First-principles data

compound & symmetry & functional & result & lab value \\
\hline
tetragonal SrAgAl6 & P4/mmm, no. 123 & PET-OMat-S (machine-learned potential) & elastic constant C44 26.30 GPa; Poisson's ratio (Hill average) 0.310; longitudinal speed of sound in a polycrystal 5.115 km/s; transverse speed of sound in a polycrystal 2.684 km/s; elastic Debye temperature 323.9 K & - \\
Na3TaSe4 & I-42m & MACE-MPA-0 (machine-learned potential) & elastic constant C44 6.15 GPa; Poisson's ratio (Hill average) 0.392; longitudinal speed of sound in a polycrystal 2.847 km/s; transverse speed of sound in a polycrystal 1.198 km/s; elastic Debye temperature 126.1 K & - \\
rhombohedral CaSc2ZrO6 & R3, no. 146 & MACE-MPA-0+D3(BJ) (machine-learned potential) & elastic constant C44 68.28 GPa; Poisson's ratio (Hill average) 0.298; longitudinal speed of sound in a polycrystal 7.601 km/s; transverse speed of sound in a polycrystal 4.076 km/s; elastic Debye temperature 582.0 K & - \\
trigonal Ba3SnTi2O9 & P-3m1, no. 164 & rigid-ion Morse (force field) & elastic constant C44 77.81 GPa; Poisson's ratio (Hill average) 0.267; longitudinal speed of sound in a polycrystal 6.554 km/s; transverse speed of sound in a polycrystal 3.698 km/s; elastic Debye temperature 518.1 K & - \\
trigonal TiV2WN4 & P3m1, no. 156 & PET-OMAD-S (machine-learned potential) & elastic constant C44 200.6 GPa; Poisson's ratio (Hill average) 0.210; longitudinal speed of sound in a polycrystal 8.232 km/s; transverse speed of sound in a polycrystal 4.989 km/s; elastic Debye temperature 786.5 K & - \\
hexagonal Zr3Rh2In3 & P-62m, no. 189 & PET-OMAD-S (machine-learned potential) & elastic constant C44 72.74 GPa; Poisson's ratio (Hill average) 0.292; longitudinal speed of sound in a polycrystal 4.765 km/s; transverse speed of sound in a polycrystal 2.584 km/s; elastic Debye temperature 319.0 K & - \\
CaO & P63/mmc & PET-OMAD-S (machine-learned potential) & elastic constant C44 43.25 GPa; Poisson's ratio (Hill average) 0.248; longitudinal speed of sound in a polycrystal 7.601 km/s; transverse speed of sound in a polycrystal 4.401 km/s; elastic Debye temperature 611.0 K & CaO (Fm-3m): Poisson's ratio 0.21 (300 K, isotropic average from elastic moduli), longitudinal speed of sound 8.12 km/s (298 K), transverse speed of sound 4.92 km/s (298 K); CaO (rock salt, Fm-3m): Debye temperature 674.9 K (298 K, from elastic constants, Hill average, pulse ultrasonics) \\
cubic Li2MgGa & Fm-3m, no. 225 & HSE & elastic constant C44 47.59 GPa; Poisson's ratio (Hill average) 0.212 & - \\
trigonal BaCaAg2As2 & P-3m1, no. 164 & GGA-PBEsol & elastic constant C44 31.45 GPa; Poisson's ratio (Hill average) 0.253; longitudinal speed of sound in a polycrystal 4.013 km/s; transverse speed of sound in a polycrystal 2.308 km/s; elastic Debye temperature 264.8 K & - \\
tetragonal ScCuMnGe2 & I-4m2, no. 119 & PET-OMat-S (machine-learned potential) & elastic constant C44 39.86 GPa; Poisson's ratio (Hill average) 0.344; longitudinal speed of sound in a polycrystal 4.892 km/s; transverse speed of sound in a polycrystal 2.387 km/s; elastic Debye temperature 315.2 K & - \\
Ru3CuSi2 & P4/mmm & PET-MAD-S 1.6 (machine-learned potential) & elastic constant C44 115.3 GPa; Poisson's ratio (Hill average) 0.291; longitudinal speed of sound in a polycrystal 6.205 km/s; transverse speed of sound in a polycrystal 3.368 km/s; elastic Debye temperature 481.9 K & - \\
trigonal Zr4Pt2CN & P-3m1, no. 164 & PET-OMat-S (machine-learned potential) & elastic constant C44 66.32 GPa; Poisson's ratio (Hill average) 0.364; longitudinal speed of sound in a polycrystal 4.824 km/s; transverse speed of sound in a polycrystal 2.231 km/s; elastic Debye temperature 295.9 K & - \\
tetragonal copper aluminum diselenide & P4_2/m, no. 84 & PET-OMAD-S (machine-learned potential) & elastic constant C44 0.76 GPa; Poisson's ratio (Hill average) 0.347; longitudinal speed of sound in a polycrystal 2.115 km/s; transverse speed of sound in a polycrystal 1.024 km/s; elastic Debye temperature 117.8 K & - \\
tetragonal Ti3MoAl2 & P4/mmm, no. 123 & PET-MAD-S 1.6 (machine-learned potential) & elastic constant C44 71.33 GPa; Poisson's ratio (Hill average) 0.289; longitudinal speed of sound in a polycrystal 6.281 km/s; transverse speed of sound in a polycrystal 3.424 km/s; elastic Debye temperature 450.4 K & - \\
TlSe-type KInS2 & I4/mcm & PET-OMAD-S (machine-learned potential) & elastic constant C44 8.46 GPa; Poisson's ratio (Hill average) 0.270; longitudinal speed of sound in a polycrystal 3.435 km/s; transverse speed of sound in a polycrystal 1.929 km/s; elastic Debye temperature 219.1 K & - \\
trigonal CaAlGeH & P3m1, no. 156 & SevenNet-l3i5 (machine-learned potential) & elastic constant C44 22.15 GPa; Poisson's ratio (Hill average) 0.319; longitudinal speed of sound in a polycrystal 4.742 km/s; transverse speed of sound in a polycrystal 2.447 km/s; elastic Debye temperature 310.8 K & - \\